Crystal	Symmetry	Method	Result
Mn2Mo3O8	P63mc	DFT (r2SCAN)	free path beyond which half of the heat is carried at 300 K by the Boltzmann equation in r2SCAN 71.8 nm; share of the heat-carrying phonons' scattering that is by four-phonon collisions at 300 K by the Boltzmann equation in r2SCAN 2.9 %
Hg₂CdTe₃	Cc, no. 9	r2SCAN+rVV10	free path beyond which half of the heat is carried at 300 K by the Boltzmann equation in r2SCAN 17.4 nm; share of the heat-carrying phonons' scattering that is by four-phonon collisions at 300 K by the Boltzmann equation in r2SCAN 43.6 %; rise in the lattice thermal conductivity in r2SCAN with dispersion forces at 300 K with one isotope of each element 0.1 %
SrAl2O4	P21/c	DFT (r2SCAN)	free path beyond which half of the heat is carried at 300 K by the Boltzmann equation in r2SCAN 21.5 nm; share of the heat-carrying phonons' scattering that is by four-phonon collisions at 300 K by the Boltzmann equation in r2SCAN 10.2 %
pyrochlore Mn₂In₂O₇	-	DFT (r2SCAN)	free path beyond which half of the heat is carried at 300 K by the Boltzmann equation in r2SCAN 15.4 nm; share of the heat-carrying phonons' scattering that is by four-phonon collisions at 300 K by the Boltzmann equation in r2SCAN 19.5 %
Al2C	P63/mmc	DFT (r2SCAN)	free path beyond which half of the heat is carried at 300 K by the Boltzmann equation in r2SCAN 91.3 nm; share of the heat-carrying phonons' scattering that is by four-phonon collisions at 300 K by the Boltzmann equation in r2SCAN 2.2 %
SnSiTe₃	P3̄1m, no. 162	r2SCAN+rVV10	free path beyond which half of the heat is carried at 300 K by the Boltzmann equation in r2SCAN 34.3 nm; share of the heat-carrying phonons' scattering that is by four-phonon collisions at 300 K by the Boltzmann equation in r2SCAN 6.6 %; rise in the lattice thermal conductivity in r2SCAN with dispersion forces at 300 K with one isotope of each element 1.2 %
La2AlTe	Cmcm	DFT (r2SCAN)	free path beyond which half of the heat is carried at 300 K by the Boltzmann equation in r2SCAN 40.9 nm; share of the heat-carrying phonons' scattering that is by four-phonon collisions at 300 K by the Boltzmann equation in r2SCAN 14.4 %
Ca₃IrO₆	R3̄, no. 148	DFT (r2SCAN)	free path beyond which half of the heat is carried at 300 K by the Boltzmann equation in r2SCAN 68.3 nm; share of the heat-carrying phonons' scattering that is by four-phonon collisions at 300 K by the Boltzmann equation in r2SCAN 3.0 %
calcite-type VBO₃	-	DFT (r2SCAN)	free path beyond which half of the heat is carried at 300 K by the Boltzmann equation in r2SCAN 41.1 nm; share of the heat-carrying phonons' scattering that is by four-phonon collisions at 300 K by the Boltzmann equation in r2SCAN 3.2 %
YMoN₂	Pnma, no. 62	DFT (r2SCAN)	free path beyond which half of the heat is carried at 300 K by the Boltzmann equation in r2SCAN 61.1 nm; share of the heat-carrying phonons' scattering that is by four-phonon collisions at 300 K by the Boltzmann equation in r2SCAN 2.1 %
TaVO4	I41md	DFT (r2SCAN)	free path beyond which half of the heat is carried at 300 K by the Boltzmann equation in r2SCAN 58.8 nm; share of the heat-carrying phonons' scattering that is by four-phonon collisions at 300 K by the Boltzmann equation in r2SCAN 6.3 %
GeSi₇O₁₆	P3₁21, no. 152	DFT (r2SCAN)	free path beyond which half of the heat is carried at 300 K by the Boltzmann equation in r2SCAN 27.5 nm; share of the heat-carrying phonons' scattering that is by four-phonon collisions at 300 K by the Boltzmann equation in r2SCAN 32.2 %
Y₂MnS₄	Cmc2₁, no. 36	DFT (r2SCAN)	free path beyond which half of the heat is carried at 300 K by the Boltzmann equation in r2SCAN 18.5 nm; share of the heat-carrying phonons' scattering that is by four-phonon collisions at 300 K by the Boltzmann equation in r2SCAN 8.4 %
Cu₂GeTe₂S	Imm2, no. 44	r2SCAN+rVV10	free path beyond which half of the heat is carried at 300 K by the Boltzmann equation in r2SCAN 59.4 nm; share of the heat-carrying phonons' scattering that is by four-phonon collisions at 300 K by the Boltzmann equation in r2SCAN 11.5 %
Ti₅Al₂CN₂	R3̄m, no. 166	DFT (r2SCAN)	free path beyond which half of the heat is carried at 300 K by the Boltzmann equation in r2SCAN 43.6 nm; share of the heat-carrying phonons' scattering that is by four-phonon collisions at 300 K by the Boltzmann equation in r2SCAN 9.6 %
CdIn₂GeSb₄	I4̄2m, no. 121	r2SCAN+rVV10	free path beyond which half of the heat is carried at 300 K by the Boltzmann equation in r2SCAN 225.0 nm; share of the heat-carrying phonons' scattering that is by four-phonon collisions at 300 K by the Boltzmann equation in r2SCAN 20.0 %